DFT results

Calculations on an O atom (bonded to 4 In at 2.08 to 2.29 Å) (the lower in coupling of 2 such) in amorphous In<sub>2</sub>O<sub>3</sub> (pristine, quenched model 6) with HSE06 on r2SCAN geometries (remark: such values missed their lab check; a learned potential made the glass) yield a quadrupole coupling C_Q of ¹⁷O of -2.47 MHz.
With LAK on r2SCAN geometries, we obtain for an O atom (bonded to 2 Ga and 1 Zn; 3.28 Å from the defect) at an O vacancy holding one H (charge -1; as H on metal; the missing O was bonded to 1 In, 2 Ga and 1 Zn; nearest metals Ga at 1.8 Å, In at 1.9 Å, Ga at 2.3 Å, Zn at 2.3 Å and Ga at 3.5 Å) in amorphous 3:2:1 indium-gallium-zinc oxide (remark: such values missed their lab check; a learned potential made the glass; metals trap two of the electrons, and in HSE06 such forms are almost never as stable as charge +1) a quadrupole coupling C_Q of ¹⁷O of 3.25 MHz.
With LAK on r2SCAN geometries, we obtain for an O atom (bonded to 4 Zn; 2.89 Å from the defect) at an O vacancy with one H 3.5 Å away (charge -1; as H on metal; the missing O was bonded to 1 In and 3 Zn; the metals nearest to the vacant site are In at 1.6 Å, Zn at 1.9 Å, Zn at 2.6 Å, Zn at 2.6 Å and Zn at 3.0 Å) in amorphous In-Zn mixed oxide with a molar In-to-Zn ratio of 1:5 (remark: such values missed their lab check; a learned potential made the glass; metals trap two of the electrons, and in HSE06 such forms are almost never as stable as charge +1; includes a lasting rearrangement of the glass) a quadrupole coupling C_Q of ¹⁷O of -2.19 MHz.
With DFT (r2SCAN), we obtain for an O atom (bonded to 2 In and 1 Ga; 2.94 Å from the defect) at interstitial H (charge -1; as a hydroxyl; nearest metals Ga at 2.7 Å, Zn at 2.7 Å, In at 2.8 Å, In at 3.0 Å and In at 3.2 Å) in amorphous 10:1:1 indium-gallium-zinc oxide (remark: such values missed their lab check; a learned potential made the glass; it may ionize in a larger cell; metals trap two of the electrons, and in HSE06 such forms are almost never as stable as charge +1; includes a lasting rearrangement of the glass) a quadrupole coupling C_Q of ¹⁷O of 5.16 MHz and a field-gradient asymmetry η of 0.39.
With LAK on r2SCAN geometries, we obtain for an O atom (bonded to 1 In, 1 Ga and 2 Zn; 2.93 Å from the defect) at an O vacancy (charge +2; the missing O was bonded to 1 In, 1 Ga and 2 Zn; nearest metals Zn at 2.6 Å, In at 2.6 Å, Ga at 2.7 Å, Zn at 2.8 Å and Ga at 3.2 Å) in amorphous 1:1:4 indium-gallium-zinc oxide (remark: such values missed their lab check; a learned potential made the glass; the sign means little, as η is near 1) a quadrupole coupling C_Q of ¹⁷O of -3.82 MHz.
With HSE06 on r2SCAN geometries, we obtain for an O atom (bonded to 4 In at 2.09 to 2.28 Å) in amorphous 3:1:1 indium-gallium-zinc oxide (pristine, quenched model 5) (remark: such values missed their lab check; a learned potential made the glass) a quadrupole coupling C_Q of ¹⁷O of -1.40 MHz.
With HSE06 on r2SCAN geometries, we obtain for an O atom (bonded to 2 Ga and 1 Zn at 1.83 to 1.94 Å) (the higher in coupling of 2 such) in amorphous Ga-Zn mixed oxide with a molar Ga-to-Zn ratio of 2:1 (pristine, quenched model 4) (remark: such values missed their lab check; a learned potential made the glass) a quadrupole coupling C_Q of ¹⁷O of 5.96 MHz.
Calculations on an O atom (bonded to 3 In at 2.09 to 2.19 Å) (the lower in coupling of 2 such) in amorphous In-Zn mixed oxide with a molar In-to-Zn ratio of 5:1 (pristine, quenched model 7) with HSE06 on r2SCAN geometries (remark: such values missed their lab check; a learned potential made the glass) yield a quadrupole coupling C_Q of ¹⁷O of -2.80 MHz.
With LAK on r2SCAN geometries, we obtain for an O atom (neighbours Zn at 1.90 Å (which has 4 O), Zn at 1.92 Å (4 O), Zn at 1.96 Å (4 O), Zn at 2.34 Å (4 O); 2.35 Å from the defect) at an O vacancy (charge 0; the missing O was bonded to 1 Ga and 3 Zn; nearest metals Zn at 1.5 Å, Ga at 1.6 Å, Zn at 2.0 Å, Zn at 2.7 Å and Zn at 3.5 Å) in amorphous 1:3:6 indium-gallium-zinc oxide (remark: such values missed their lab check; a learned potential made the glass) a quadrupole coupling C_Q of ¹⁷O of 1.65 MHz and a field-gradient asymmetry η of 0.49.
Calculations on an O atom (bonded to 1 Ga and 2 Zn; 2.92 Å from the defect) at interstitial H (charge +1; as a hydroxyl; nearest metals Zn at 2.4 Å, Ga at 2.5 Å, Zn at 2.6 Å, Ga at 2.6 Å and Zn at 2.8 Å) in amorphous Ga-Zn mixed oxide with a molar Ga-to-Zn ratio of 1:5 with HSE06 on r2SCAN geometries (remark: such values missed their lab check; a learned potential made the glass) yield a quadrupole coupling C_Q of ¹⁷O of -3.81 MHz.
With LAK on r2SCAN geometries, we obtain for an O atom (bonded to 3 In; to 3 In and 1 Ga without the defect; 2.92 Å from the defect) at interstitial H (charge -1; as H on metal; nearest metals In at 1.8 Å, Ga at 2.1 Å, In at 2.7 Å, In at 2.9 Å and In at 3.3 Å) in amorphous In-Ga mixed oxide with a molar In-to-Ga ratio of 3:1 (remark: such values missed their lab check; a learned potential made the glass; usually not the lowest form at this charge) a quadrupole coupling C_Q of ¹⁷O of -2.92 MHz.
Calculations on an O atom (bonded to 1 In and 2 Ga; 2.62 Å from the defect) at an O vacancy holding one H (charge +1; as H on metal; the missing O was bonded to 1 In and 2 Ga; nearest metals Ga at 1.7 Å, In at 2.0 Å, Ga at 2.6 Å, Ga at 3.3 Å and In at 3.4 Å) in amorphous In-Ga mixed oxide with a molar In-to-Ga ratio of 1:2 with DFT (r2SCAN) (remark: such values missed their lab check; a learned potential made the glass) yield a quadrupole coupling C_Q of ¹⁷O of 4.45 MHz and a field-gradient asymmetry η of 0.80.
Calculations on an O atom (bonded to 1 In and 2 Ga; to 2 In and 2 Ga without the defect; 2.51 Å from the defect) at an O vacancy (charge +2; the missing O was bonded to 3 In and 1 Ga; nearest metals In at 2.3 Å, Ga at 2.4 Å, In at 2.6 Å, In at 2.8 Å and In at 3.8 Å) in amorphous In-Ga mixed oxide with a molar In-to-Ga ratio of 1:1 with LAK on r2SCAN geometries (remark: such values missed their lab check; a learned potential made the glass) yield a quadrupole coupling C_Q of ¹⁷O of 3.61 MHz.
Calculations on an O atom (bonded to 3 In and 2 Ga; 3.36 Å from the defect) at an O vacancy (charge 0; the missing O was bonded to 2 In and 2 Ga; nearest metals Ga at 1.6 Å, Ga at 1.7 Å, In at 2.6 Å, In at 2.8 Å and Ga at 3.4 Å) in amorphous In-Ga mixed oxide with a molar In-to-Ga ratio of 2:1 with LAK on r2SCAN geometries (remark: such values missed their lab check; a learned potential made the glass; includes a lasting rearrangement of the glass) yield a quadrupole coupling C_Q of ¹⁷O of 2.07 MHz.
With DFT (r2SCAN), we obtain for an O atom (bonded to 1 Ga and 3 Zn; 2.81 Å from the defect) at interstitial H (charge +1; as a hydroxyl; nearest metals Ga at 2.4 Å, Zn at 2.6 Å, Zn at 2.7 Å, In at 2.7 Å and Ga at 3.0 Å) in amorphous 2:1:3 indium-gallium-zinc oxide (remark: such values missed their lab check; a learned potential made the glass) a quadrupole coupling C_Q of ¹⁷O of -3.54 MHz and a field-gradient asymmetry η of 0.42.
Calculations on an O atom (of a hydroxyl; neighbours Ga at 1.93 Å (which has 5 O), In at 2.14 Å (6 O); H at 0.977 Å; 0.98 Å from the defect) at interstitial H (charge -1; as a hydroxyl; nearest metals In at 2.6 Å, Ga at 2.6 Å, In at 2.7 Å, Ga at 2.8 Å and In at 2.8 Å) in amorphous In-Ga-Zn oxide (In:Ga:Zn = 2:3:1) with DFT (r2SCAN) (remark: such values missed their lab check; a learned potential made the glass; metals trap two of the electrons, and in HSE06 such forms are almost never as stable as charge +1; includes a lasting rearrangement of the glass) yield a quadrupole coupling C_Q of ¹⁷O of -5.99 MHz and a field-gradient asymmetry η of 0.76.